DFT results

Compound  Space group  Functional  Result
Zr$_4$Zn$_2$S  C2/m  DFT (r2SCAN)  K$_0$ 117 GPa
Fe$_2$RuBr$_8$  C2/m  hybrid DFT (HSE06)  largest unsigned sphere-projected magnetic moment among iron sites 3.85 μ_B; largest unsigned sphere-projected magnetic moment among ruthenium sites 0.29 μ_B; largest unsigned sphere-projected magnetic moment among bromine sites 0.16 μ_B
Sc$_2$BiAs  P6$_3$/mmc  DFT (r2SCAN)  Bi quadrupolar coupling constant C$_Q$ (absolute value) 114 MHz; highest ν$_{NQR}$(Bi) 19.0 MHz; principal EFG component V$_{zz}$ at the As site 0.34 ×10²¹ V/m²; EFG asymmetry parameter η at the As site 0.00; As quadrupolar coupling constant C$_Q$ (absolute value) 2.53 MHz; highest ν$_{NQR}$(As) 1.26 MHz
SrAg$_2$IrBr$_8$  P2/m  r²SCAN+rVV10  DOS(E$_F$) (with SOC) 0.63 per eV per atom
Sr2ScZrO6  P21/c  DFT (r2SCAN)  cell volume per atom 14 Å³ per atom
MgFe2Pd9  P4/mmm  DFT (r2SCAN)  K$_0$ 168 GPa
V$_3$MoSe$_8$  Pm  r²SCAN+rVV10  magnetisation μ$_{0M}$ 0.13 T; spin polarization ratio at the Fermi level -12 %
RbLiZrSe$_3$  P2$_1$/m  r²SCAN+rVV10  principal EFG component V$_{zz}$ at the Rb site -2.83 ×10²¹ V/m²; EFG asymmetry parameter η at the Rb site 0.73; Rb quadrupolar coupling constant C$_Q$ (absolute value) 9.12 MHz; highest ν$_{NQR}$(Rb) 4.95 MHz; principal EFG component V$_{zz}$ at the Li site 0.024 ×10²¹ V/m²; EFG asymmetry parameter η at the Li site 0.30
Mg$_2$ZrIn$_4$  I4/mmm  DFT (r2SCAN)  plasma frequency 5.03 eV; √⟨v_F²⟩ 9.53 ×10⁵ m/s; ρλ 19.0 ×10⁻¹⁶ Ω m²; ħω_p,min 5.00 eV; Drude plasma energy (maximum over directions) 5.05 eV; ρλ product along the best axis 18.8 ×10⁻¹⁶ Ω m²
C$_{16}$H$_{12}$Br$_2$CuN$_4$  P-1  r²SCAN+rVV10  hydrogen 1s occupation number per atom 0.7; normalized first moment of the occupied H 1s projected density of states about the VBM -6.14 eV; bromine 4p occupation number per atom 5.7; normalized first moment of the occupied Br 4p projected density of states about the VBM -1.03 eV
BiIn$_3$Se$_6$  P2$_1$/m  r²SCAN+rVV10  VB1–VB2 splitting 0.11 eV
CsScH2As2O8  P-1  DFT (r2SCAN)  Pugh ratio (K/G) 1.97; compressional wave velocity 4.44 km s⁻¹; transverse speed of sound 2.44 km s⁻¹; average sound velocity 2.72 km s⁻¹; Debye temperature θ$_D$ 335 K; minimal lattice thermal conductivity (k$_{min}$) 0.89 W m⁻¹ K⁻¹